DFT results

rhombohedral Mg3 Nb2 O8 (R-3m) by DFT (LDA) (remark: doubtful: it includes the strain energy of another functional's geometry) → formation energy -2.95 eV atom⁻¹
trigonal Mo3 S6 Te2 Zr1 (P3m1) by rev-vdW-DF2 (remark: doubtful: it includes the strain energy of another functional's geometry) → formation energy -0.88 eV atom⁻¹